First-principles data

Within r2SCAN+rVV10, a free-standing HfO2 slab (parent phase: polar orthorhombic Pca21, orientation: (001), cation layers: 8) (polar c axis, OH⁻ groups added to the positive face and H⁺ ions to the negative face, 1 of each per 26 Å² surface cell) (remark: not checked against measurements) is found to have a mean Bader charge of the cations in cation layer 1 from the face the polarization points toward of 2.62 e, a mean Bader charge of the cations in cation layer 2 from the face the polarization points toward of 2.66 e, a mean Bader charge of the cations in cation layer 3 from the face the polarization points toward of 2.66 e, a mean Bader charge of the cations in cation layer 4 from the face the polarization points toward of 2.66 e, a mean Bader charge of the cations in cation layer 5 from the face the polarization points toward of 2.66 e and a mean Bader charge of the cations in cation layer 6 from the face the polarization points toward of 2.66 e.

Within r2SCAN+rVV10, a freestanding ZrO2 membrane with (-111) faces and 5 cation layers, derived from the monoclinic P21/c polymorph (NH3 coverage of 3 per 44 Å² on each side) (remark: not checked against measurements) is found to have a mean cation Bader charge Q_B in cation layer 1 from the surface, averaged over the upper and lower faces of 2.66 e, a mean cation Bader charge Q_B in cation layer 2 from the surface, averaged over the upper and lower faces of 2.67 e and a mean cation Bader charge Q_B in cation layer 3 from the surface, averaged over the upper and lower faces of 2.68 e.